Computed values

When the reaction Ru(Me-amd)2(CO)2* → Ru(CH3NC(CH3)NCH2)(Me-amd)(CO)2* + H* on Ru(0001) (Me-amd: N,N'-dimethylacetamidinate) is calculated with harmonic transition-state theory on rev-vdW-DF2 (remark: this method missed its lab check on barriers), the log10 of the rate constant of the forward reaction in s⁻¹ at 200 °C is 8.1, the log10 of the rate constant of the forward reaction in s⁻¹ at 300 °C is 9.1, the log10 of the rate constant of the forward reaction in s⁻¹ at 400 °C is 9.8, the log10 of the backward rate constant in site⁻¹ s⁻¹ at 300 °C and unit coverages is -4.0 and the log10 of the probability of reaction per surface impingement from the gas at 300 °C is 0.0.

We ran harmonic transition-state theory on rev-vdW-DF2 on the H-transfer step from adsorbed (CH3)3CN to the Mo(111) surface, (CH3)3CN* → CH3C(CH2)(CH3)N* + H* (remark: this method missed its lab check on barriers) and found that its log10 of the rate constant of the forward reaction in s⁻¹ at 200 °C is 7.3, its log10 of the rate constant of the forward reaction in s⁻¹ at 300 °C is 8.2, its log10 of the rate constant of the forward reaction in s⁻¹ at 400 °C is 8.8 and its log10 of the backward rate constant in site⁻¹ s⁻¹ at 300 °C and unit coverages is 5.3.